DFT results

Crystal  Space group  Theory  Density of states within about 0.4 eV of the Fermi level [states/eV per atom]
Pt5Ni3Ge2Si6  Pm  AM05  0.303